| Compound | Symmetry | Case | Method | Remark | Result |
|---|---|---|---|---|---|
| (101)-oriented α-cristobalite SiO₂ with 4.9 × 10¹⁴ surface F atoms/cm² | - | surface Si atom (bonded to F and 3 O, and to N of the adsorbate; 1.2 Å below the adsorbate-free surface's top heavy atom) beside intact adsorbed Sn(NMe2)4, 0.61 nm⁻² coverage | r²SCAN on r²SCAN+rVV10 geometries | - | ground-state partial charge on Si from Bader analysis 3.23 e; net Bader charge of the core-ionized silicon atom, core-hole charge included 3.37 e |
| 4H-SiC | P6₃mc, No. 186 | Mg-vacancy pair (MgSi–VC), 4H polytype, charge 0, on the C site with 4 Si at 1.88 to 1.90 Å and the Si site with 4 C at 1.88 to 1.89 Å, atom: Si with 3 C at 1.85 to 1.86 Å, 2.0 Å from the defect | r2SCAN | the vacancy's electrons may be shared out unevenly | ground-state q_Bader(Si) 2.12 e; Bader charge difference Δq of Si (defective minus pristine crystal) -0.62 e |
| Si(100)-(2×1), with one NH2 and one H on each dimer, and every NH2 on the same side of the row | - | Si atom (in H2ISi; bonded to 2 H and I, and to N of the surface) of reacted SiH2I2 (split into H2ISi (on N) and I (with no bond to the surface)), coverage 0.85 per nm² | r²SCAN on r²SCAN+rVV10 geometries | other products may be lower | ground-state partial charge on Si from Bader analysis 2.58 e; net Bader charge of the core-ionized silicon atom, core-hole charge included 1.60 e; change in adsorbate Bader electron population from the ground state to the core-hole state (overestimates electron transfer) 0.38 |
| bare CoSi2(111), ending in a Si-Co-Si trilayer | - | surface Si atom (bonded to 3 Co and 2 Si, and to Cl and Nb of the adsorbate; level with the adsorbate-free surface's top heavy atom; one of 2 alike) beside reacted NbCl5 (split into Cl3Nb (on Co and Si) and 2 × Cl (on Si)), coverage 0.91 per nm² | r²SCAN on r²SCAN+rVV10 geometries | other products may be lower | ground-state partial charge on Si from Bader analysis 0.76 e; net Bader charge of the core-ionized silicon atom, core-hole charge included -0.13 e |